First-principles data

LiTcO4 (space group P21/c) was studied in r2SCAN, where its volumetric mass density equals 2.64 g/cm3, its energy relative to competing phases equals 12 meV/atom and its cohesive energy per atom equals 4.98 eV per atom.
Within r²SCAN+rVV10, WOCl$_3$ (space group #136) is found to have a volumetric mass density of 4.70 g/cm3, an energy relative to competing phases of -11 meV/atom and a cohesive energy per atom of 4.52 eV per atom.